Crystal	System	Method	Remark	Result
amorphous Ga-Zn-O with Ga:Zn = 5:1	O atom (neighbours Ga at 1.83 Å (which has 5 O), Ga at 1.84 Å (4 O), Zn at 2.11 Å (5 O)), pristine, quenched model 3, 1 eV broadening, energies calibrated against the measured ZnO peak	LAK with a full core hole on r2SCAN geometries	not checked against measurements; a learned potential made the glass	peak cross-section of the O K-edge absorption (the only peak) 1.12 Mb
amorphous Ga-Zn oxide (Ga:Zn = 1:5)	O atom (neighbours Ga at 1.85 Å (which has 4 O), Zn at 1.93 Å (4 O), Zn at 1.96 Å (4 O); 3.1 Å from the defect) at an O vacancy (charge 0; the missing O was bonded to 4 Zn; nearest metals Zn at 1.6 Å, Zn at 1.7 Å, Zn at 1.9 Å, Zn at 2.4 Å and Zn at 3.1 Å), 1 eV broadening, energy scale calibrated to ZnO's measured peak	LAK with a full core hole on r2SCAN geometries	not checked against measurements; a learned potential made the glass	peak cross-section of the O K-edge absorption (1st of 2 peaks) 1.11 Mb; peak cross-section of the O K-edge absorption (2nd of 2 peaks) 0.41 Mb